Simulation summary

compound; case; functional; remark; ΔE relative to on-surface C [eV]
subsurface interstitial C under the Ni-terminated δ-Ni2Si(100) surface; axes b < a < c, 1.9 C atoms/nm², most stable site 2.15 to 4.3 Å deep; BEEF-vdW on rescaled rev-vdW-DF2 geometries; the same calculation in rev-vdW-DF2 missed its lab check on pure metals; 1.22